{"formula": "a parallel bilayer of MoS2 midway between AbA BcB and AbA CaC stacking", "case": "under a vertical pressure of 4 GPa, sites lettered from the bottom, anions in capitals", "xc": "rev-vdW-DF2", "remark": "not checked against measurements; sensitive to the choice of valence shells", "ΔH relative to AbA BcB [meV per unit cell]": 39.53, "spacing of the atomic planes bounding the van der Waals gap [Å]": 2.801}
{"formula": "R-stacked bilayer MoSe2 halfway between the AbA BcB and AbA CaC stackings", "case": "under a vertical pressure of 1 GPa, sites lettered from the bottom, anions in capitals", "xc": "rev-vdW-DF2", "remark": "not checked against measurements; sensitive to the choice of valence shells", "ΔH relative to AbA BcB [meV per unit cell]": 24.30, "spacing of the atomic planes bounding the van der Waals gap [Å]": 3.152}
{"formula": "2L WSe2 (parallel, AbA/AbA)", "case": "under a vertical pressure of 8 GPa, sites lettered from the bottom, anions in capitals", "xc": "optB86b-vdW", "remark": "not checked against measurements; sensitive to the choice of valence shells", "ΔH relative to AbA BcB [meV per unit cell]": 341.87, "spacing of the atomic planes bounding the van der Waals gap [Å]": 3.251}
{"formula": "a parallel bilayer of H-MoTe2 in AbA AbA stacking", "case": "under a vertical pressure of 0.5 GPa, sites lettered from the bottom, anions in capitals", "xc": "optB86b-vdW", "remark": "not checked against measurements; sensitive to the choice of valence shells", "ΔH relative to AbA BcB [meV per unit cell]": 114.50, "spacing of the atomic planes bounding the van der Waals gap [Å]": 4.075}
{"formula": "R-stacked bilayer WS2 halfway between the AbA BcB and AbA CaC stackings", "case": "under a vertical pressure of 2 GPa, sites lettered from the bottom, anions in capitals", "xc": "r2SCAN+rVV10", "remark": "not checked against measurements", "ΔH relative to AbA BcB [meV per unit cell]": 24.55, "spacing of the atomic planes bounding the van der Waals gap [Å]": 3.026}